First-principles data

At the LAK level, a 2D form of SnGePCl shows an E_vac − E_CBM of 4.12 eV.
At the DFT (PBEsol) level, Zn2HfSnO6 (P21/c) (-1.5% biaxial strain in the (010) plane) shows a cell volume per atom of 10.9 Å³ per atom.
At the DFT (PBEsol) level, GeSi5N8 (I-4) (at 4 GPa) shows a relative volume variation of -1.544 %.
At the DFT (PBEsol) level, Ca4FeTaO8 (Cmmm) shows a net magnetic moment μ of 0.07 μB/atom.
According to r²SCANh, Sr3CaSe4 (Cmmm) has a calculated smallest valence-to-conduction band gap at the same k-point of 3.215 eV.
According to DFT (PBEsol), Cs4SnPI3 (P-6m2) has a heat of formation of -1.04 eV atom⁻¹.
According to DFT (PBEsol), WTeMo2O12 (P4) (remark: doubtful) has a reciprocal of the direction-averaged inverse hole effective mass of 1.818 m_e.
According to HSE06 hybrid DFT, GeBi3SbTe7 (P3m1) has a calculated energy band gap of 0.62 eV.
At the AM05 level, B2Te5 (I4/m) shows a reciprocal of the direction-averaged inverse hole effective mass of 0.313 m_e.
At the GLLB-SC level, wurtzite AlSb (-1.5% biaxial strain in the (0001) plane) shows a conduction-band effective mass of 0.31 m_e. Experiment gives unstrained AlSb (zincblende, F-43m) an electron mass of 0.39 m_e (X minimum).
At the DFT-LDA level, WC (P63mc) (+1.2% biaxial strain in the (0001) plane) shows a unit-cell parameter a of 3.567 Å, a c-axis length of 8.511 Å, a ρ_calc of 13.87 g/cc, a ⟨dNN⟩ of 2.052 Å, a shortest C–neighbor distance in the first coordination shell of 2.043 Å and a distance from carbon to the furthest atom in its first coordination sphere of 2.146 Å. Measurements on unstrained WC (hexagonal, P-6m2) find a density of 15630 kg/m³.
At the DFT (PBE) level, Li2VBiO6 (R3) (on the lattice of Li2NbBiO6) shows a calculated smallest valence-to-conduction band gap at the same k-point of 1.257 eV.
At the PET-OMAD-S (machine-learned potential) level, ordered Mg0.5Zn0.5S0.25Te0.75 (Pm) (-0.8% biaxial strain in the (001) plane) shows a cell volume per atom of 27.6 Å³ per atom.
According to DFT-LDA, CdCl2 (P42/mnm) has a conduction-band effective mass of 0.29 m_e.
According to PBE+D3(BJ), ordered GeS0.25Se1.75 (C2) has a reciprocal of the direction-averaged inverse hole effective mass of 0.499 m_e.
At the SevenNet-l3i5 (machine-learned potential) level, AuNi2Sn (Ama2) shows a Hill-averaged shear modulus GH of 22.92 GPa, a polycrystalline Young's modulus (Hill) of 64.83 GPa, a Poisson's ratio (Voigt–Reuss–Hill average) of 0.414, a longitudinal acoustic velocity (polycrystalline average) of 3.646 km s⁻¹, a S-wave velocity of the polycrystalline material of 1.395 km s⁻¹ and an elastic-constant Debye temperature TD of 189.9 K.